orthorhombic Hf1 O2 (Pca21), F_O-Ti_Hf associate by DFT-HSE06 (remark: the host may rearrange around Ti_Hf(+2)) => pairing energy (Fermi level at the host's own trapped hole's level, isolated defects minus complex) 0.05 eV